DFT results

r²SCAN+rVV10 gives an F atom (in F3S; bonded to S; one of 3 alike) of reacted SF4 (split into F3S (on Ru) and F (on Ru)) on Ru(0001)-(2×2) with 0.25 ML of O in hcp sites (adsorbed at an areal density of 0.99/nm²) (remark: other products may be lower) a bonded F–S distance of 1.59 angstrom and a z − z(top heavy atom of the adsorbate-free surface) of 1.9 angstrom. r²SCAN+rVV10 predicts that an F atom (in F3S; bonded to S; one of 3 alike) of reacted SF6 (split into F3S (on Ni) and 3 × F (on Al)) on clean (110) surface of NiAl (adsorbed at an areal density of 1.08/nm²) (remark: other products may be lower) has a bonded F–S distance of 1.58 angstrom and a z − z(top heavy atom of the adsorbate-free surface) of 2.9 angstrom.